Calculations on a C atom (bonded to 3 H and In; one of 2 alike) of intact adsorbed (3-dimethylaminopropyl)dimethylindium on pristine Cu(111) (surface concentration Γ = 1.14 nm⁻²) with PBEsol ΔSCF on r2SCAN+rVV10 geometries (remark: not checked against measurements; partly dissociated, with a bond stretched by over 18%; at best metastable, as a reacted form is lower) yield a core-level C 1s binding-energy shift (relative to C bonded to 3 H and In in gaseous InMe2(dmp), after adding the adsorbate-free surface's work function) of -1.12 eV.
With harmonic transition-state theory on rev-vdW-DF2, we obtain for the reaction Ru(EtCp)2* + H* → Ru(EtCp)* + EtCpH* on Ru(10-11) (EtCpH: 1-ethylcyclopentadiene) (remark: this method missed its lab check on barriers; the path may rise further; only an estimate, as no saddle converged) a log10 of the forward rate coefficient in s⁻¹ per surface site at 200 °C, for unit coverages of the reactants of -3.4, a log10 of the forward rate coefficient in s⁻¹ per surface site at 300 °C, for unit coverages of the reactants of -0.6, a log10 of the forward rate coefficient in s⁻¹ per surface site at 400 °C, for unit coverages of the reactants of 1.5 and a log10 of the reverse rate constant in s⁻¹ at 300 °C, per site at unit coverages of -20.2.
With PBEsol on rescaled r2SCAN geometries, we obtain for interstitial Ar in Al (space group Fm-3m) (Ar takes a site of Al and pushes that atom out, under 1 bar of Ar, if no compound forms) (remark: not checked against measurements; the small cell strains the interstitial, raising its energy) a log10 of the equilibrium concentration of dissolved Ar in atoms per host atom at 100 °C of -104.0, a log10 of the equilibrium concentration of dissolved Ar in atoms per host atom at 400 °C of -60.1 and a log10 of the equilibrium concentration of dissolved Ar in atoms per host atom at 800 °C of -39.7.
Calculations on an O atom (neighbours Ga at 1.88 Å (which has 3 O), Zn at 1.92 Å (4 O), In at 2.09 Å (5 O); 2.92 Å from the defect) at an O vacancy (charge 0; the missing O was bonded to 3 Ga and 1 Zn; nearest metals Ga at 1.4 Å, Ga at 1.8 Å, Ga at 2.4 Å, Zn at 2.5 Å and Ga at 3.7 Å) in amorphous In-Ga-Zn oxide (In:Ga:Zn = 1:4:1) with HSE06 ΔSCF on r2SCAN geometries (remark: not checked against measurements; a learned potential made the glass) yield an O 1s core-level binding energy shift relative to the O average in the defect-free film of -0.54 eV.
With PBEsol ΔSCF on r2SCAN+rVV10 geometries, we obtain for a C atom (bonded to F, and to N and 2 Ti of the surface) of intact adsorbed CF on clean TiN(100) slab (surface concentration Γ = 0.86 nm⁻²) (remark: its lab check passed, but had no case like this; at best metastable, as a reacted form is lower) a binding energy of the C 1s photoemission line (zero at the Fermi level, calibrated using one measured line) of 285.12 eV.
With r²SCAN, we obtain for an O atom (bonded to 2 In and 2 Zn; 3.16 Å from the defect) at interstitial H (charge -1; as H on metal; nearest metals Zn at 1.6 Å, Zn at 1.7 Å, In at 2.9 Å, In at 3.3 Å and Zn at 3.6 Å) in In-Zn-O in the amorphous phase (In:Zn at. ratio 2:1) (remark: such values missed their lab check; a learned potential made the glass; usually not the lowest form at this charge; includes a lasting rearrangement of the glass; the sign means little, as η is near 1) a ¹⁷O quadrupolar coupling constant C_Q of -3.06 MHz and a quadrupolar asymmetry parameter η_Q of 0.93.
Calculations on the reaction Hf* + F* + SiI4(g) → HfI* + SiFI3(g) at a top Hf atom (originally bonded to 6 F) on amorphous HfOF2 model (cell area 1.39 nm²) with HSE06-D3(BJ)//r2SCAN+rVV10 (remark: not checked against measurements; one site of one small amorphous model) yield a reaction energy of ligand uptake of -0.12 eV.
Calculations on Zr-site Pt in ordered Hf0.5Zr0.5O2 (space group #65) (optimal growth conditions for doping, Pt at 0 eV and Zr at -9.04 eV on a chemical-potential scale where the pure elements are 0) with r2SCAN with HSE06 band edges (remark: the host itself is unstable; the chemical potentials are unsure; not checked against measurements) yield a formation energy in the -4 charge state with the Fermi level at the valence band maximum of 15.03 eV and a defect formation enthalpy with the Fermi energy at midgap of 0.64 eV.
Calculations on the band of the symmetric Zn-O stretch of O bonded to Al and two Zn (one mode per cell) at the reacting site after the step AlMe2* → AlMe* + Me* (earlier: AlMe3 monomer dissociates at its bond to Me) on bare amorphous InGaZnO4 (simulation cell of 1.2 nm²) with r2SCAN+rVV10 (remark: not checked against measurements; one small patch, and a learned potential made the glass; the product may have lower forms; less sure, as it couples to atoms that were held) yield an absolute IR intensity A per cell (E-field perpendicular to the surface) of 6.7 km/mol.
Calculations on the elementary step AlI* → Al* + I* on the mixed Al/Co-terminated CoAl(110) surface bearing 5.5 pre-adsorbed P per nm² (A = 0.91 nm²) with harmonic transition-state theory on r2SCAN+rVV10//rev-vdW-DF2 (remark: the same calculation in rev-vdW-DF2 missed its lab check on clean surfaces' barriers; the slab's lower magnetic state isn't used) yield a log10 of the reactive sticking coefficient at 300 °C of 0.0.
Calculations on B on the N site paired with N on the B site in hexagonal BN (expt. lattice, Q = 0) with r²SCAN (remark: such values missed their lab check, which had only other elements) yield an initial-state shift in B 1s core-electron binding energy (ΔCEBE) from its perfect-crystal value, for a single atom 1.1 Å from the defect center of -1.45 eV, an initial-state shift in B 1s core-electron binding energy (ΔCEBE) from its perfect-crystal value, for a single atom 1.4 Å from the defect center of 0.33 eV, an initial-state shift in B 1s core-electron binding energy (ΔCEBE) from its perfect-crystal value, for a single atom 2.1 Å from the defect center of -1.07 eV, an initial-state shift in B 1s core-electron binding energy (ΔCEBE) from its perfect-crystal value, for a single atom 2.7 Å from the defect center of -0.79 eV, an initial-state shift in B 1s core-electron binding energy (ΔCEBE) from its perfect-crystal value, for a single atom 3.1 Å from the defect center of 0.51 eV and an initial-state shift in B 1s core-electron binding energy (ΔCEBE) from its perfect-crystal value, for a single atom 3.2 Å from the defect center of 0.64 eV.
Calculations on Si-site Mg paired with C-site P in 4H-SiC (space group #186) (4H polytype, charge +2, spin 3/2, on the quasi-cubic site of C and the quasi-cubic site of Si, about C3v symmetry, nucleus: C with 4 Si at 1.85 to 1.89 Å, 2.97 Å from the atom with the most spin, mean of 6 alike) with HSE06 yield a carbon-13 contact hyperfine coupling of 1.20 MHz, an axial component b of the carbon-13 hyperfine tensor (A∥ = a + 2b) of 0.87 MHz, a local spin population from Voronoi analysis of 0.020 electrons, a l = 0 projected spin population in the atom's PAW sphere of 0.001 electrons and a N_p↑ − N_p↓ in the atom's PAW sphere of 0.012 electrons.